{"formula": "orthorhombic ZnB4Pb", "sg": "Pmmm, No. 47", "xc": "optB88-vdW", "remark": "doubtful: it relaxed to a cell whose proportions differ from the given one's by over 8%", "N(E) within ~0.2 eV of EF [states/eV per atom]": 0.315}
{"formula": "WCoIr", "sg": "Imma", "xc": "vdW-DF-cx", "theoretical energy gap [eV]": 0.00}
{"formula": "hexagonal WPtS4", "sg": "P-6m2, No. 187", "case": "+1% biaxial strain in the (0001) plane", "xc": "PBEsol", "N(E) within ~0.2 eV of EF [states/eV per atom]": 0.504}
{"formula": "21R-SiC", "sg": "R3m", "case": "-0.8% biaxial strain in the (0001) plane", "experiment": "unstrained SiC (21R, R3m): a = 3.08, c = 52.89 Å; unstrained SiC (phase not stated): density = 3.2 g/cm³ (fibre)", "xc": "PBEsol", "a-axis lattice constant [angstrom]": 3.056, "c-axis lattice parameter [angstrom]": 52.98, "ρ [g cm⁻³]": 3.262, "average nearest-neighbor distance [angstrom]": 1.875, "shortest C nearest-neighbour distance [angstrom]": 1.874, "distance from C to its farthest first-shell neighbor [angstrom]": 1.892}
{"formula": "orthorhombic CoNiGe2", "sg": "Pmn2_1, No. 31", "case": "+2.25% shear strain between [001] and [010]", "xc": "LDA", "N(E) within ~0.2 eV of EF [states/eV per atom]": 0.374}
{"formula": "trigonal B2NP", "sg": "P3m1, No. 156", "xc": "r2SCAN+rVV10", "theoretical energy gap [eV]": 0.59}
{"formula": "TaVO5", "sg": "Pm", "case": "on the lattice of TaNbO5", "xc": "GW (G0W0 from PBE)", "theoretical energy gap [eV]": 1.54}
{"formula": "tetragonal Fe2Ge3", "sg": "P-4c2, No. 116", "xc": "MACE-MPA-0 (machine-learned potential)", "average volume per atom [Å^3/atom]": 13.6}
{"formula": "monoclinic RhMnS4", "sg": "P2_1/c, No. 14", "xc": "MACE-MPA-0 (machine-learned potential)", "E_form [eV atom⁻¹]": -0.47}
{"formula": "monoclinic HfPtS2Se2", "sg": "Pm, No. 6", "xc": "LDA", "effective mass of electrons [mₑ]": 0.49}
{"formula": "rhombohedral Pb3ZnSSe3", "sg": "R3m, No. 160", "xc": "rev-vdW-DF2", "E_form [eV atom⁻¹]": -0.46}
{"formula": "tetragonal Ba2InSbO6", "sg": "P4/mmm, No. 123", "xc": "PBEsol", "Hill shear modulus [GPa]": 79.00, "E_Hill [GPa]": 198.0, "second-order elastic constant C11 [GPa]": 268.7, "second-order elastic constant C12 [GPa]": 82.67, "second-order elastic constant C13 [GPa]": 71.64, "second-order elastic constant C33 [GPa]": 222.0}
{"formula": "monoclinic TaSnS4", "sg": "P2/m, No. 10", "case": "on the lattice of TaPtS4", "xc": "r2SCAN+D3(BJ)", "average nearest-neighbor distance [angstrom]": 2.451, "mean Sn-site bond distance (CN = 6) [angstrom]": 2.537}
{"formula": "BaPbSn2S4", "sg": "C2/m", "case": "+0.5% biaxial strain in the (010) plane", "xc": "PBEsol", "theoretical energy gap [eV]": 0.77}
{"formula": "rhombohedral TiSiC2", "sg": "R3m, No. 160", "case": "+2% biaxial strain in the (0001) plane", "xc": "optB88-vdW", "remark": "doubtful", "effective mass of electrons [mₑ]": 1.01}
{"formula": "tetragonal Pb2BiTaO6", "sg": "P4/mmm, No. 123", "case": "at 3 GPa", "xc": "PBE", "N(E) within ~0.2 eV of EF [states/eV per atom]": 0.180}
{"formula": "MgZn3Sn2Si2N8", "sg": "C2", "xc": "HSE06@PBE", "theoretical energy gap [eV]": 2.67}
{"formula": "cubic Laves phase LaAl2", "case": "at 4.5 GPa", "xc": "PET-OMAD-S (machine-learned potential)", "lowest zone-center optical phonon frequency (negative if imaginary) [cm^-1]": 90.29}
{"formula": "rhombohedral Ga8P3NAs4", "sg": "R3m, No. 160", "xc": "GFN1-xTB (tight binding)", "Hill shear modulus [GPa]": 33.34, "E_Hill [GPa]": 85.21, "second-order elastic constant C11 [GPa]": 113.0, "second-order elastic constant C12 [GPa]": 42.92, "second-order elastic constant C13 [GPa]": 35.46, "second-order elastic constant C33 [GPa]": 122.0}
{"formula": "hexagonal ordered W0.5Mo0.5Te2", "sg": "P-6m2, No. 187", "case": "+1.5% biaxial strain in the (0001) plane, other dimensions held", "xc": "GW (G0W0 from PBE)", "theoretical energy gap [eV]": 1.04}
{"formula": "trigonal ordered Ge0.75Si0.25", "sg": "P-3m1, No. 164", "case": "+2% biaxial strain in the (11-20) plane, other dimensions held", "xc": "LDA", "remark": "without LO-TO splitting", "highest-frequency Γ mode without LO–TO splitting [cm^-1]": 383}
{"formula": "hexagonal LiCaGa", "sg": "P-6m2, No. 187", "case": "-2.4% biaxial strain in the (0001) plane, other dimensions held", "xc": "r²SCAN", "remark": "doubtful", "E_strain [meV per atom]": 8.064}
{"formula": "TaMoSe4", "case": "atomically thin sheet, -1% uniaxial strain in its plane, at right angles to a shortest lattice vector", "xc": "LDA", "work function φ [eV]": 5.65}
{"formula": "tetragonal CsLaSn2O6", "sg": "I-42m, No. 121", "xc": "mBJ", "theoretical energy gap [eV]": 2.16}